Simulation summary

r²SCAN+rVV10//rev-vdW-DF2 gives CH2CH(ads) → CH2(ads) + CH(ads) on IrSi(011) with Si termination, axes b < a < c (remark: the same calculation in rev-vdW-DF2 missed its lab check) an activation barrier relative to the adsorbed reactant of 1.60 eV.